Computed values

## monoclinic Ba1 Cu1 Sn1 (110) [C2/m], 8.3 Å thick
HSE06 hybrid DFT results
theoretical band gap: 0.00 eV